alpha-aluminum(III) oxide, Cu at an interstitial site (Cu_i), charge state +2, 1 unpaired electron by PBEsol (remark: sensitive to a small gap between the defect's levels) -> on-site force constant of Cu along the softest direction 13.2 eV/Å², intermediate principal on-site spring constant k_mid of copper 18.3 eV/Å², on-site force constant of Cu along the stiffest direction 27.4 eV/Å²